Ti₂NiAl₅ (space group P2) (under 16 GPa) was studied in PBEsol, where its near-Fermi-level density of states (DOS, window half-width ≈ 0.2 eV) equals 0.555 states/eV per atom.
Within LDA, aluminum is found to have a near-Fermi-level density of states (DOS, window half-width ≈ 0.2 eV) of 0.406 states/eV per atom, an average vF of 14.54 10⁵ m/s and a Hill Young's modulus EH of 99.00 GPa. In experiments on it, the Young's modulus is 68.9 GPa (wire).
Within PBE, HfWSe₅ (space group I4mm) (under 2 GPa) is found to have a near-Fermi-level density of states (DOS, window half-width ≈ 0.2 eV) of 0.557 states/eV per atom.
MoMn (space group Cmmm) was studied in PBEsol, where its near-Fermi-level density of states (DOS, window half-width ≈ 0.2 eV) equals 1.003 states/eV per atom, its average vF equals 4.233 10⁵ m/s, its degree of spin polarisation around EF equals 39.09 % and its largest atomic spin magnetic moment equals 1.530 μ_B.
Within PBEsol, AuAgSn₂ (space group Pmma) (using the AuCuSn₂ cell parameters) is found to have a near-Fermi-level density of states (DOS, window half-width ≈ 0.2 eV) of 0.318 states/eV per atom.
fcc zirconium was studied in PBEsol, where its near-Fermi-level density of states (DOS, window half-width ≈ 0.2 eV) equals 1.422 states/eV per atom and its total energy with respect to the body-centered cubic phase equals -30.74 meV per atom.
copper(II) oxide (space group P4/nmm) was studied in PBEsol, where its near-Fermi-level density of states (DOS, window half-width ≈ 0.2 eV) equals 0.507 states/eV per atom and its average vF equals 4.724 10⁵ m/s.
Cu₃SbSe₄ (space group R3m) was studied in revTPSS, where its near-Fermi-level density of states (DOS, window half-width ≈ 0.2 eV) equals 0.590 states/eV per atom.
Within r²SCAN, SnPb₄C₃Ge₂ (space group P3m1) is found to have a near-Fermi-level density of states (DOS, window half-width ≈ 0.2 eV) of 0.382 states/eV per atom.
Within PBE, Li₂IrGa (space group F-43m) is found to have a near-Fermi-level density of states (DOS, window half-width ≈ 0.2 eV) of 0.299 states/eV per atom and an average vF of 8.050 10⁵ m/s.
antiperovskite MgCo₃C was studied in PBE, where its near-Fermi-level density of states (DOS, window half-width ≈ 0.2 eV) equals 0.664 states/eV per atom, its degree of spin polarisation around EF equals -54.38 % and its largest atomic spin magnetic moment equals 0.383 μ_B.
Within PW91, PtFe (space group Pm-3m) (at 7.5 GPa) is found to have a near-Fermi-level density of states (DOS, window half-width ≈ 0.2 eV) of 1.281 states/eV per atom, a degree of spin polarisation around EF of -80.66 % and a largest atomic spin magnetic moment of 2.970 μ_B. As measured, PtFe (CuAuI type, P4/mmm) at ambient pressure has an ordered moment of 2.8 μB (for Fe, 300 K, ordered, moment parallel to c, neutron diffraction).
CoPdSi2 (space group P21) was studied in SCAN, where its near-Fermi-level density of states (DOS, window half-width ≈ 0.2 eV) equals 0.406 states/eV per atom.
Within PBE, rock-salt TiN (space group Fm-3m) is found to have a near-Fermi-level density of states (DOS, window half-width ≈ 0.2 eV) of 0.423 states/eV per atom, an average vF of 7.047 10⁵ m/s, a Hill-averaged shear modulus GH of 185.7 GPa, a Hill Young's modulus EH of 455.9 GPa, an elastic constant C11 of 579.0 GPa and an elastic constant C12 of 128.6 GPa. In the lab, it shows a shear modulus of 192 GPa (cubic), a Young's modulus of 450 GPa (298 K), a C11 of 625 GPa (cubic) and a C12 of 171 GPa (cubic).
Within PBEsol, Pt₆GeSi₂ (space group P-62m) ([11-20] axis strained uniaxially by -3%) is found to have a near-Fermi-level density of states (DOS, window half-width ≈ 0.2 eV) of 0.215 states/eV per atom, a strain energy of 2.600 meV per atom and a uniaxial stress (tension positive) of -2.075 GPa.
AgIn (space group P4/mmm) (on the lattice of CuIn) was studied in LDA, where its near-Fermi-level density of states (DOS, window half-width ≈ 0.2 eV) equals 0.323 states/eV per atom and its average vF equals 11.96 10⁵ m/s.
A 2D slab of ordered Ta₂Se₀.₅Te₀.₅ was studied in PBE, where its near-Fermi-level density of states (DOS, window half-width ≈ 0.2 eV) equals 0.723 states/eV per atom.
Within LAK, VNbO₄ (space group Cmmm) (using the TaNbO₄ cell parameters) is found to have a near-Fermi-level density of states (DOS, window half-width ≈ 0.2 eV) of 0.334 states/eV per atom, a degree of spin polarisation around EF of 80.81 % and a largest atomic spin magnetic moment of 1.608 μ_B.
WPdGe (space group P-62m) was studied in r²SCAN, where its near-Fermi-level density of states (DOS, window half-width ≈ 0.2 eV) equals 0.641 states/eV per atom.
Within WC+SOC, CoPt (space group Pm-3m) is found to have a near-Fermi-level density of states (DOS, window half-width ≈ 0.2 eV) of 1.610 states/eV per atom, an average vF of 2.127 10⁵ m/s and a largest atomic spin magnetic moment of 1.914 μ_B. As measured, CoPt (CuAuI type, P4/mmm) has an ordered moment of 1.6 μB (for Co, ordered).
Within r²SCAN, MoCoZn₂ (space group P4/mmm) is found to have a near-Fermi-level density of states (DOS, window half-width ≈ 0.2 eV) of 0.419 states/eV per atom, an average vF of 5.224 10⁵ m/s, a degree of spin polarisation around EF of -13.54 % and a largest atomic spin magnetic moment of 1.762 μ_B.
Within r²SCAN, PbZnSSe (space group P4/mmm) is found to have a near-Fermi-level density of states (DOS, window half-width ≈ 0.2 eV) of 0.185 states/eV per atom and an average vF of 7.216 10⁵ m/s.
Within PBEsol, NaTl-type LiCd (space group Fd-3m) is found to have a near-Fermi-level density of states (DOS, window half-width ≈ 0.2 eV) of 0.322 states/eV per atom and an average vF of 10.48 10⁵ m/s.
Within SCAN, Ni₂AsCl (space group P4mm) is found to have a near-Fermi-level density of states (DOS, window half-width ≈ 0.2 eV) of 0.704 states/eV per atom and an average vF of 2.589 10⁵ m/s.